First-principles data

NiPS3 (C2/m), +1.5% biaxial strain in the (001) plane
functional: LDA+U
total magnetic moment per atom: 0.00 Bohr magnetons per atom

L12 Ni3Pt
functional: rVV10
total magnetic moment per atom: 0.62 Bohr magnetons per atom
measured: saturation moment per atom = 0.38 μB (Cu3Au type (L1_2), ordered, annealed, ordered; extrapolated to 0 K)

MnFeP2Se6, 2D sheet
functional: HSE06
total magnetic moment per atom: 0.50 Bohr magnetons per atom

Mn5Ga2C3 (R3m)
functional: GGA-PBE
total magnetic moment per atom: 0.00 Bohr magnetons per atom

Ca2FeSbO6 (P2_1/m, no. 11), +1.5% (100) biaxial strain
functional: GGA-PBE
remark: not the ground state
total magnetic moment per atom: 0.48 Bohr magnetons per atom

MnFe4Co2 (Fmm2), +1.6% biaxial strain in the (001) plane, other dimensions held
functional: GGA-PBE
total magnetic moment per atom: 2.06 Bohr magnetons per atom

antifluorite K2OsBr6
functional: HSEsol
total magnetic moment per atom: 0.22 Bohr magnetons per atom

CrAuZn2 (P4/mmm, no. 123)
functional: GGA-PBE
remark: not the ground state
total magnetic moment per atom: 0.84 Bohr magnetons per atom